LAK on r²SCAN geometries gives a Zn atom (neighbours O at 1.93, 1.98 and 1.99 Å; nearest metal Ga at 2.99 Å; 2.12 Å from the defect) at an O vacancy (charge +1; the missing O was bonded to 1 In, 1 Ga and 2 Zn; nearest metals Ga at 1.8 Å, Zn at 2.1 Å, Zn at 2.5 Å, In at 2.6 Å and Ga at 3.5 Å) in amorphous InGaZnO4 (cooled at 3 K/ps) (remark: a learned potential made the glass; it may ionize in a larger cell; this form is never the stable one in HSE06) a s-projected atomic spin population (PAW sphere) of 0.037 electrons, a n_p↑ − n_p↓ within the atomic PAW sphere of 0.038 electrons and a local d spin magnetization in the PAW sphere of 0.010 electrons. transition-state theory on r²SCAN+rVV10 predicts that the reaction [C4H10O3Si]H* + RuO4 → [C4H10O3Si]ORuO2(OH)* at a full inhibitor layer of butyltrihydroxysilane (bound by Si(nBu)(OH)3 → SiC4H11O3* + H*; 2.8 per nm²) on methylated amorphous SiO2 (a model of SiOCH), with 2.8 Si-CH3 and 1.4 OH per nm² (1.45 nm² cell, gas at 10 Pa) (remark: not checked against measurements; an unconfirmed saddle; one patch of a glass that a learned potential made; the product can fall back, so it assumes a further step that takes 1 s; the slab may have a lower form; with estimated vibrations) has a log10(net TOF / s⁻¹) at 150 °C, without competing reactions of -4.6, a log10(net TOF / s⁻¹) at 250 °C, without competing reactions of -4.0 and a log10(net TOF / s⁻¹) at 350 °C, without competing reactions of -5.2. RPBE-D3//r²SCAN+rVV10 predicts that COS on clean monoclinic HfO2(-111) (intact molecule, surface coverage 0.76 nm^-2) (remark: not checked against measurements) has a binding energy to the surface (negative if bound) of -0.65 eV.